Calculated properties

TaNbV2P4 in Cm
functional: DFT-PBEsol
density: 7.269 g/cm³
mean distance to the nearest neighbour: 2.420 Å
lattice constant a: 11.37 Å
lattice constant b: 3.240 Å
lattice constant c: 6.458 Å
β of the conventional cell: 106.3 °

BiSb7Te3Se3 in Cm, No. 8
functional: DFT-PBE
density: 6.311 g/cm³
mean distance to the nearest neighbour: 2.932 Å
lattice constant a: 27.95 Å
lattice constant b: 4.288 Å
lattice constant c: 7.410 Å
β of the conventional cell: 95.10 °